Computed values

complex of magnesium and an adjacent fourfold-coordinated vacancy in HfO2 with Δμ(O) set to −3 eV
functional: r2SCAN (Freysoldt)
thermal ionisation energy of the first trapped electron: 1.45 eV
ionic relaxation energy for the first excess electron: 1.10 eV